1. shorted metal-ferroelectric-metal structure of Pca2_1 Hf0.5Zr0.5O2(001) with Mo(110) as top and bottom electrodes, 8 cation planes thick, ordered alloy, bcc Mo strained to fit the film, abrupt single-domain model, polarization counted from cubic fluorite, with Ti in place of the metal of the electrode's first plane at its top interface, polarized toward the top interface, planes counted from the interface that the polarization points away from: r2SCAN+rVV10 (remark: not checked against measurements) mean QTAIM charge of the cations in cation plane 1 2.42 e, mean QTAIM charge of the cations in cation plane 2 2.67 e, mean QTAIM charge of the cations in cation plane 3 2.67 e, mean QTAIM charge of the cations in cation plane 4 2.67 e, mean QTAIM charge of the cations in cation plane 5 2.67 e, mean QTAIM charge of the cations in cation plane 6 2.67 e